Calculated properties

At the r2SCAN+SOC level, yttrium tantalum nitride (YTa₂N₄) [Cmcm, #63] shows an electronic density of states near the Fermi level (within about 0.4 eV) of 0.151 states/eV per atom.
At the r2SCAN level, Ca6GaAu7 [P1] (far pair) shows an electronic density of states near the Fermi level (within about 0.4 eV) of 0.460 states/eV per atom.
At the HSE06 level, a neutral Ag vacancy (15-fold site) in Ag4Zn3 [Cmmm] (28-atom cell) shows an electronic density of states near the Fermi level (within about 0.4 eV) of 0.282 states/eV per atom.
At the HSEsol level, As substituting for vanadium in L10 VIr (1 in 16) shows an electronic density of states near the Fermi level (within about 0.4 eV) of 0.567 states/eV per atom.
According to r2SCAN+rVV10, Ba3SnN [P63/mmc] has an electronic density of states near the Fermi level (within about 0.4 eV) of 0.809 states/eV per atom.
According to r2SCAN+D3(BJ)-ATM, Mg substituting for Si in FeB-type TiSi (25% Mg) has an electronic density of states near the Fermi level (within about 0.4 eV) of 0.627 states/eV per atom.
At the r2SCAN+rVV10 level, Co substituting for Ni in intermetallic MoNiAl₁₀ [R3̄, #148] (1 in 4) shows an electronic density of states near the Fermi level (within about 0.4 eV) of 0.471 states/eV per atom.
According to r2SCAN, Ba substituting for Sr in Sr2CaAl9 [R-3m] (1 in 8) has an electronic density of states near the Fermi level (within about 0.4 eV) of 0.375 states/eV per atom.
According to LDA, CdSnAsSb [Cm] has an electronic density of states near the Fermi level (within about 0.4 eV) of 0.099 states/eV per atom.
At the OFR2 level, Zn substituting for Sn in A15 Nb₃Sn [Pm3̄n, #223] (1 in 8) (remark: doubtful: the average over energy may be far from the value at the Fermi level itself, and can even change the other way) shows an electronic density of states near the Fermi level (within about 0.4 eV) of 1.196 states/eV per atom.
According to LDA, Si substituting for C (site 1 of 2) in Ti8C4NO3 [R-3m] (25% Si) has an electronic density of states near the Fermi level (within about 0.4 eV) of 0.423 states/eV per atom.
According to PBEsol, a neutral Ga vacancy (site 3 of 3) in intermetallic Ba₂ZnIn₃Ga₄ [P4̄m2, #115] (30-atom cell) has an electronic density of states near the Fermi level (within about 0.4 eV) of 0.378 states/eV per atom.
At the PBEsol level, neutral O at an interstitial site in L10 CoNi (32-atom cell) shows an electronic density of states near the Fermi level (within about 0.4 eV) of 1.170 states/eV per atom, a spin polarization near EF of -64.57 % and a largest on-site spin moment of 1.663 μ_B.
According to HSE03, neutral antisite Hf on the Zn sublattice in intermetallic ScHfRhZn [F4̄3m, #216] (32-atom cell) has an electronic density of states near the Fermi level (within about 0.4 eV) of 0.603 states/eV per atom.
At the r2SCAN level, intermetallic RhPt₄ [I4/m, #87] (remark: doubtful: the average over energy may be far from the value at the Fermi level itself, and can even change the other way) shows an electronic density of states near the Fermi level (within about 0.4 eV) of 1.538 states/eV per atom.
At the vdW-DF3-opt2 level, Re substituting for Pd in MoSi2-type Ti₂Pd [I4/mmm, #139] (1 in 9) shows an electronic density of states near the Fermi level (within about 0.4 eV) of 0.805 states/eV per atom.